Calculated properties

Crystal & Space group & Method & Remark & Result \\
\hline
tetragonal TlInTe₂ & No. 140 & DD-r2SCANH with spin-orbit coupling & - & difference between the lowest direct and fundamental band gaps (E_dir − E_g) in DD-r2SCANH 0.08 eV \\
Ni₆FeO₇ & No. 148 & r2SCAN+U & not an altermagnet & transport spin polarization for the optimal current direction 0.00 %; maximum altermagnetic splitting ΔE_max 0.00 eV; mean altermagnetic spin-splitting energy ⟨ΔE⟩ 0.000 eV \\